Simulation summary

With ωB97M-V without VV10//ωB97X-D3(BJ), we obtain for gaseous ZnCl2(SMe2) (name: dichloro(dimethyl sulfide)zinc) (remark: not checked against measurements) a mean static electronic polarizability of 14.8 Å³. Calculations on the gas-phase dissociative electron attachment e⁻ + RuF3(NH2) → RuF3 + NH2⁻ with PBE0-D3(BJ)//ωB97X-D3(BJ) (remark: not checked against measurements; a ground state's spin is unsure) yield a thermochemical threshold energy at 0 K of 1.95 eV. Calculations on the V_Mo–H complex in Mo3Al (Pm-3n) (H adjacent to 3 Mo and 1 Al) with DFT-r2SCAN yield a shortest H-Mo distance of 1.89 Å, a shortest H-Al distance of 2.41 Å and a distance of H from the nearest ideal Mo site (a vacated one) of 1.43 Å. With optB86b-vdW, we obtain for a 5-layer stack of WS2 in AbA BaB CbC BcB CbC stacking (atomic planes listed from the bottom, A/B/C for anions and a/b/c for cations) (remark: not checked against measurements) a spacing between the facing atomic planes of layers 1 and 2 (from the bottom) of 3.076 Å, a spacing between the facing atomic planes of layers 2 and 3 (from the bottom) of 3.067 Å, a spacing between the facing atomic planes of layers 3 and 4 (from the bottom) of 3.076 Å and a spacing between the facing atomic planes of layers 4 and 5 (from the bottom) of 3.076 Å. With transition-state theory on optB88-vdW//r2SCAN+rVV10 (no better than guessing on published processes), we obtain for the initial uptake of tricarbonyl(trimethylenemethane)ruthenium after the inhibitor 3-hexyne (100 Pa; a full layer wherever it stays) on clean (0001) surface of ruthenium in comparison with amorphous TiO2 bearing 4.1 OH per square nanometer (under 10 Pa of precursor) (remark: r2SCAN+rVV10 missed its lab check on sticking probabilities; first steps on ideal surfaces, not a film's selectivity; one patch of a glass that a learned potential made; the limits are for a further step that takes 1 s or no time; this approach missed its lab check on selectivity; uptake on Ru(0001) is rough; uptake on TiO2 is rough) a lower limit of log10 of the uptake rate on Ru(0001) over that on TiO2 (350 °C) of -10.4 and a upper limit of log10 of the uptake rate on Ru(0001) over that on TiO2 (350 °C) of -8.4. Calculations on Mo((CH3)3CN)2(CH3NCH2)(N(CH3)2) adsorbed on Mo(110) precovered with 14.3 Si per nm² (in-plane cell area 1.75 nm²) with rev-vdW-DF2 (remark: the surface itself rearranges; an adsorbed state may be short-lived) yield a shortest bond from adsorbate Mo to surface Si of 2.47 Å, a shortest bond from adsorbate C to surface Si of 1.91 Å, a shortest bond from adsorbate N to surface Si of 1.77 Å, a longest Mo-N bond length within the adsorbate of 2.33 Å, a longest C-N bond length within the adsorbate of 1.53 Å and a longest C-C bond length within the adsorbate of 1.55 Å. With r2SCAN+rVV10, we obtain for the reaction O-H* + SiH2I2 → O-SiHI2* + H2 on non-crystalline SiO2 with 4.1 surface OH groups per square nanometer (A = 1.45 nm² per cell) (remark: one patch of a glass that a learned potential made; the slab has a lower form) a H-H distance at the transition state (a bond that the reaction forms) of 1.12 Å, a Si-O distance at the transition state (a bond that the reaction forms) of 1.73 Å, a O-H distance at the transition state (a bond that the reaction breaks) of 1.12 Å, a Si-H distance at the transition state (a bond that the reaction breaks) of 1.60 Å and a lower bound on the transition state's imaginary frequency of 623 cm-1. Calculations on the etch step (*N)SiF3 + HF(g) + H2O(g) → *NH + H2O(g) + SiF4(g) (HF breaking the last Si-N back bond, with H2O as the proton's relay; once the site has reacted with 2 HF; the site also has a dative bond to *NH2) on Si3N4 (amorphous, surface NH2: 4.3 nm⁻², surface NH: 4.3 nm⁻²) (Si site with initial bond lengths Si–F 1.61, 1.61 and 1.63 Å, Si–N 1.72 and 2.15 Å, cleavage of the 1.72 Å bond, 1.16 nm² surface cell) with HSE06-D3(BJ)//r2SCAN+rVV10 with a CCSD(T) cluster correction (remark: not checked against measurements; its edge-sharing tetrahedra may be unusually reactive; one patch of a glass that a learned potential made; one site of one small amorphous model; the surface is metastable, as it has a lower form) yield a reaction energy (from the separated reactants to the separated products) of -0.50 eV, a reaction energy (from the separated reactants to the adsorbed products, before desorption) of -1.73 eV and a desorption energy of both gaseous products of 1.22 eV.